Simulation summary

Co7Al (Fm-3m), -0.75% uniaxial strain along [001]
functional: PET-OMat-S (machine-learned potential)
volume: 11.0 Å³ per atom

Y₂HfZrN₂O₄ (C2), constrained to the La₂HfZrN₂O₄ lattice
functional: HSE06 hybrid DFT
computed band gap: 3.50 eV

Sn2InN (R-3m)
functional: MACE-MPA-0 (machine-learned potential)
shear modulus (Hill average): 12.80 GPa
Young's modulus (Hill average): 35.16 GPa
elastic constant C11: 73.86 GPa
elastic constant C12: 43.00 GPa
elastic constant C13: 29.07 GPa
elastic constant C33: 70.34 GPa

Mg2CdZn2Te5 (R3m)
functional: DFT (PBEsol)
remark: doubtful
mean electronic relative permittivity: 7.534
mean lattice thermal conductivity at 300 K: 3.972 W/(m K)
lattice thermal conductivity across the c axis at 300 K: 4.554 W/(m K)
lattice thermal conductivity along the c axis at 300 K: 2.808 W/(m K)
mean lattice thermal conductivity at 300 K with a single isotope of each element: 4.059 W/(m K)
long-wavelength refractive index (mean over directions): 2.745

Zr₂MoMg (P4/mmm)
functional: SevenNet-l3i5 (machine-learned potential)
remark: doubtful: it relaxed to a cell whose proportions differ from the given one's by over 8%
elastic constant C44: 31.98 GPa
Poisson's ratio (Hill average): 0.396
longitudinal speed of sound in a polycrystal: 4.123 km/s
transverse speed of sound in a polycrystal: 1.708 km/s
elastic Debye temperature: 209.3 K

Ta3AlC2 (P63/mmc), at 16 GPa
functional: DFT (PBEsol)
density of states within about 0.4 eV of the Fermi level: 0.161 states/eV per atom

KAg₂CuO₂ (I4/mmm)
functional: DFT-LDA
remark: doubtful: it includes the strain energy of another functional's geometry
formation energy: -0.47 eV per atom

Al₂TeSeAt₂ (P1̄)
functional: PET-MAD-S 1.6+D3(BJ) (machine-learned potential)
shear modulus (Hill average): 8.72 GPa
Young's modulus (Hill average): 22.12 GPa
highest zone-centre vibration of the computed cell: 401.6 cm⁻¹
Poisson's ratio (Hill average): 0.268

Sc₂AlGaW₂O₁₂ (P3̄)
functional: TPSS
computed band gap: 2.45 eV

LiC₂O₂ (C2/m), +2% biaxial strain in (010), no Poisson relaxation
functional: HSE06 hybrid DFT
computed smallest direct gap: 4.132 eV
energy relative to the unstrained cell: 3.099 meV/atom
mean in-plane stress, positive in tension: 2.106 GPa

Ta₂CB (P6̄m2)
functional: HSE03
computed band gap: 0.00 eV

In5P4Sb (I-4m2), -3% biaxial strain in the (001) plane
functional: BEEF-vdW
computed band gap: 0.00 eV